Hf<sub>2</sub>CuNi<sub>3</sub>Al<sub>2</sub> [No. 115] / r2SCAN / average volume per atom 14.0 A^3/atom
Ba<sub>2</sub>SrAs<sub>2</sub>O<sub>8</sub> [No. 166] / vdW-DF3-opt2 (remark: without LO-TO splitting) / highest optical phonon frequency at Γ 839 cm⁻¹
Ca<sub>2</sub>GaGe [No. 38] / PBEsol / bulk resistivity at room temperature 39.1 micro-ohm cm
Sr2GeSe4 [P21/m] / r2SCAN / mass per unit volume 4.646 g/cm³ / average distance from each atom to its closest neighbor 2.573 Å / a 7.051 Å / cell parameter along the b axis 7.045 Å / lattice parameter c 8.521 Å / angle β between the conventional lattice vectors a and c 107.8 °; vs measured: Sr2GeSe4 (orthorhombic, Ama2): density = 4.66 g/cm³ (calculated from lattice parameters)
Ga<sub>2</sub>SiTe [No. 122] / DD-RSH-CAM / computed minimum vertical band gap 1.500 eV
ScInGa<sub>2</sub>N<sub>4</sub> [No. 10], [001] axis strained uniaxially by +2% / HSE06 / computed minimum vertical band gap 1.976 eV
ilmenite CdSnO3 [R-3], -0.75% uniaxial strain along [11-20] / PBEsol (remark: without LO-TO splitting) / highest optical phonon frequency at Γ 598 cm⁻¹
Ca<sub>2</sub>ZrO<sub>4</sub> [No. 55] / PBEsol / polycrystalline transverse sound velocity 4.084 km/s / Debye temperature (elastic) 575.4 K